DFT results

I loss from SiI<sub>3</sub>CH<sub>3</sub>* to give SiI<sub>2</sub>CH<sub>3</sub>* and I* on the Si-terminated (210) facet of HfSi (axis convention b < c < a) was studied in r2SCAN+rVV10//rev-vdW-DF2 (remark: the same calculation in rev-vdW-DF2 missed its lab check; an adsorbate has partly split; it probably has a faster way to split; no saddle was found on the path; the top lies below the separated reactants or products), where its top of the proposed energy profile, referenced to the adsorbed reactant equals -0.04 eV.

Within LAK on r2SCAN geometries, a Zn atom (bonded to 4 O at 1.94 to 2.07 Å) in amorphous In-Zn oxide (In:Zn = 2:1) (defect-free, quenched sample 3) (remark: such values missed their lab check; a learned potential made the glass) is found to have a ⁶⁷Zn C_Q of 9.6 MHz.